DFT results

Within derived from HSE06, and from the study of self-trapping (r2SCAN, with the carrier's self-interaction removed), with any spin-orbit correction, Sc3AlO6 (Ia-3, No. 206) is found to have a calculated E_g (incl. any SOC shift) − STH level depth of 3.23 eV. Within DFT (r2SCAN), K2PdS2 (Immm, No. 71) is found to have a formation enthalpy of -1.09 eV per atom. Within HSE06 with spin-orbit coupling where it matters, at 300 K, SnSe15O32 (Cm, No. 8) (carriers: electrons) is found to have a conduction-band DOS effective mass from HSE06 of 2.26 m_e. KCu2NbSe4 (Ama2, No. 40) was studied in the study of doping limits (r2SCAN, against HSE06's band edges), where its depth of the n-type pinning level below the bottom of the conduction band equals 0.53 eV and its p-type doping limit relative to the valence band maximum equals -0.22 eV. The (103) surface of Fe4Ni3 (I4/mmm) was studied in DFT (r2SCAN), where its surface energy σ equals 2.58 J/m^2. Within r2SCAN+rVV10, LiMn(CO3)2 (P-1, No. 2) is found to have a volume of 9.1 Å^3/atom. Sc4GaS3 (I4/mmm) was studied in DFT (r2SCAN), where its formation enthalpy equals -1.75 eV per atom. ZrB6 (Pm-3m) was studied in DFT (r2SCAN), where its volume equals 9.6 Å^3/atom.